Computed values

1. PbSn3Te2Se2 (Cmmm): PET-OMAD-S (machine-learned potential) (remark: doubtful: the cell and its end members may not have kept one structure) mixing enthalpy with respect to Cmmm PbSn3Te4 and Cmmm PbSn3Se4 37.81 meV/atom